* amorphous InGaZnO4 cooled from the melt at 3 K/ps, O atom (neighbours Ga at 1.82 Å (which has 4 O), Zn at 1.92 Å (4 O), In at 2.10 Å (4 O); 2.59 Å from the defect) at an O vacancy holding one H (charge -1; as H on metal; the missing O was bonded to 2 In, 1 Ga and 1 Zn; nearest metals In at 1.3 Å, In at 2.1 Å, Ga at 2.3 Å, Zn at 2.7 Å and Ga at 3.4 Å): r2SCAN (remark: such values missed their lab check; a learned potential made the glass; metals trap two of the electrons, and in HSE06 such forms are almost never as stable as charge +1) ¹⁷O C_Q 4.77 MHz, quadrupole asymmetry parameter η 0.50